Task: estimate the HSEsol result for the (010) face of Al₂In₂PSb₃ [Cm] (10.9 Å film).
Answer: calculated smallest direct gap 1.501 eV

Task: estimate the HSE06 hybrid DFT result for the (112̄0) face of lithium antimonate [R3̄c] (5.2 Å film).
Answer: calculated smallest direct gap 3.263 eV

Task: estimate the HSE06 hybrid DFT result for Hg₂CdSeO₆ [P1̄].
Answer: calculated smallest direct gap 2.846 eV

Experimentally, bulk Al2Se3 (defect wurtzite, P63mc) has a band gap of 3.1 eV (300 K).
Q: What does HSE06 hybrid DFT give for the (110) face of aluminum selenide [Imm2] (14.5 Å film)?
A: The calculated smallest direct gap is 3.174 eV.